First-principles data

| formula | case | functional | remark | stable charge state at the VBM of In0.5Ga0.5As [e] | stable charge state at the CBM of In0.5Ga0.5As [e] |
|---|---|---|---|---|---|
| As vacancy close to the In0.5Ga0.5As(110)/Al2O3 interface | at 7.1 Å into In0.5Ga0.5As off interface 1, the In0.5Ga0.5As (110) upper face bordering Al2O3, with bonds to 2 Ga and 2 In | TASK | one site in one model; shallow levels aren't counted | 1 | -1 |
| interstitial H near the interface of pseudomorphic In0.5Ga0.5As on InP(001) | 3.1 Å into the In0.5Ga0.5As from interface 1, bonded to 1 As at charge +1, bonded to 1 Ga at charge -1 | TASK | one site in one model; shallow levels aren't counted | 1 | -1 |